Computed values

Q: What does PBEsol ΔSCF on r²SCAN+rVV10 geometries give for a C atom (in C4H10AlO; bonded to 3 H and C; one of 2 alike) of reacted AlMe2(OiPr) (split into C4H10AlO (on O) and CH3 (on Si)) on OH-terminated amorphous SiO2 (4.1 OH nm⁻²) (coverage 0.69 per nm²) (remark: not checked against measurements; one small patch, and a learned potential made the glass; the surface is metastable, as it has a lower form; other products may be lower)?
A: The C 1s core-level shift with respect to C bound to 3 H and one C in gas-phase dimethylaluminum isopropoxide (DMAI) is -0.03 eV.

Q: What does PBEsol ΔSCF on r²SCAN+rVV10 geometries give for a C atom (in C8H13Pt; bonded to 3 C, and to Mo of the surface) of the adsorbed product of the step Pt(MeCp)Me3 → Pt(MeCp)Me2* + Me* on bare Mo(110) (coverage 0.89 per nm²) (remark: not checked against measurements; the product may have lower forms)?
A: The core-level C 1s binding-energy shift (relative to C bonded to 3 C and Pt in gaseous Pt(MeCp)Me3, after adding the adsorbate-free surface's work function) is -1.74 eV.